Formula & Symmetry & System & Functional & Remark & Result \\
\hline
Ir adatom on Pd(100) & - & - & DFT (PBEsol) & - & distance to the closest Pd atom at the energetically most favorable site 2.49 Å; adsorption height at the most stable site, measured from the clean surface's topmost atom 1.48 Å; Bader charge at the most stable site -0.01 e; abs(μ$_{spin}$) on the adatom (Hirshfeld, lowest site) 1.25 Bohr magnetons \\
the gas-phase dissociative electron attachment e⁻ + Ge(hmds)(OH) → Ge(hmds) + OH⁻ & - & hmds: bis(trimethylsilyl)amido & PBE0-D3(BJ)//ωB97X-D3(BJ) & not checked against measurements & 0 K thermochemical threshold energy 2.64 eV \\
bare MgO(100) & - & ligand transfer O* + BBr3 → O-BBr2* + Br*, which hands Br to a top Mg atom (originally bonded to 5 O), 1.41 nm² cell & RPBE//r2SCAN+rVV10 & not checked against measurements; the ligand ends on another atom; the saddle may be that of another motion & reaction barrier with respect to the adsorbed reactant 0.58 eV; transition-state energy vs. reactants at infinite separation -0.55 eV; activation energy of the reverse reaction 0.08 eV \\
Zn$_2$SnO$_4$ (P$_{4122}$) with Al at 3.1×10²¹ cm⁻³ on 12.5% of Zn sites & - & periodically repeated neutral dopants, site with 6 O neighbors, r2SCAN lattice constants of the pristine host, no SOC & TASK on r2SCAN geometries & the same calculation in HSE06 missed its lab check & electron optical effective mass 0.651 m_0; bare free-carrier plasmon energy 2.56 eV \\
otherwise H-terminated Si(110) & - & band of the antisymmetric C-H stretch of CH3 bonded to Ga (4 modes per cell) at the reacting site after the step Ga(CH3)3(g) → Ga(CH3)2* + CH3* (at two bonded surface atoms (bare Si and bare Si)), cell covering 1.3 square nanometres & r2SCAN+rVV10 & the product may have lower forms & bond length averaged over the stretching bonds 1.093 Å; Cartesian IFC between the bonded atoms in the bond direction 30.4 eV/Å² \\
wet chemical oxidation of the Si-Si bond in silicon (cluster model SiH$_2$(SiH$_3$)-SiH$_3$) by aqueous HO$_2$⁻ & - & 1 mol L⁻¹ etchant, stepwise oxidation mechanism, no extra explicit waters & DLPNO-CCSD(T)/CBS//B3LYP-D4 plus ωB97M-V/SMD solvation & this method missed its lab check; with so few waters the barrier may be far off & activation free energy at 25 °C (largest rise from the reactants or any earlier minimum) 31.4 kJ/mol; log10 of the Eyring rate constant per bond (s⁻¹) at 25 °C and 1 M etchant 7.3 \\
aqueous-phase Si–H hydrolysis by H2O in the Si(SiH$_3$)$_3$-H cluster model of Si & - & direct pathway with no adduct intermediate, in pure water, 6 extra water molecules treated explicitly & PBE0-D3(BJ)/SMD//B3LYP-D4 & this method missed its lab check; the change with temperature is unreliable & base-10 logarithm of the per-bond Eyring rate (s⁻¹) in neat water at 80 °C -8.4; base-10 logarithm of the per-bond Eyring rate (s⁻¹) in neat water at 160 °C -6.1 \\
pristine (10$\bar{1}$0) facet of β-phase Si$_3$N$_4$ & - & surface N atom (bonded to 2 Si, and to C of the adsorbate; level with the adsorbate-free surface's top heavy atom; one of 2 alike) beside intact adsorbed CO, areal coverage of 0.76 per square nanometer & r2SCAN on r2SCAN+rVV10 geometries & a bond of the surface opens & ground-state Bader charge of N -1.87 e; N Bader charge (core-hole state, incl. hole charge) -1.50 e \\
Mo & Im$\bar{3}$m & W-C pair (W on Mo's site and interstitial C), separated by 4.84 Å, 1 host atom adjacent to both, 6 Mo around C, 108-site supercell & DFT (r2SCAN) & - & minimum C-Mo distance 1.95 Å \\
amorphous In-Ga-Zn oxide (In:Ga:Zn = 5:1:6) & - & Zn atom (bonded to 5 O; 2.61 Å from the defect) at interstitial H (charge +1; as a hydroxyl; nearest metals Zn at 2.4 Å, Ga at 2.6 Å, Zn at 2.6 Å, Zn at 2.7 Å and In at 2.8 Å) & DFT (r2SCAN) & not checked against measurements; a learned potential made the glass; without the cell's charged background, about 0.2 eV higher per unit of positive charge; with the core hole its sign may differ & initial-state chemical shift of the Zn 1s binding energy from its mean in the defect-free film 0.08 eV; initial-state Zn 1s core-level shift (CLS) from the same atom's binding energy in the pristine structure 0.04 eV \\
gas-phase reaction ScHCl$_2$ + H$_2$ → ScH$_2$Cl + HCl & - & - & collision-limit rate theory on ωB97M-V//ωB97X-D3(BJ) & this method missed its lab check on rates; no saddle was found, and the real rate may be far lower & upper limit to log₁₀ k at 100 °C (high-pressure limit, k in cm³ molecule⁻¹ s⁻¹) -37.7; upper limit to log₁₀ k at 200 °C (high-pressure limit, k in cm³ molecule⁻¹ s⁻¹) -31.4; upper limit to log₁₀ k at 300 °C (high-pressure limit, k in cm³ molecule⁻¹ s⁻¹) -27.3; upper limit to log₁₀ k at 400 °C (high-pressure limit, k in cm³ molecule⁻¹ s⁻¹) -24.4 \\
Os$_2$Al$_3$ & I4/mmm & free-standing 1.32 nm thick (110) film, 6-atomic-layer-thick film & PBEsol on rescaled r2SCAN geometries & this method missed its lab check on elements' work functions & workfunction ϕ 4.92 eV \\